DFT results

We ran DFT-r2SCAN on B2 VMn and found that its 3d-projected local density of states at the Fermi level per eV per vanadium atom is 0.69 and its 3d-projected local density of states at the Fermi level per eV per manganese atom is 0.35.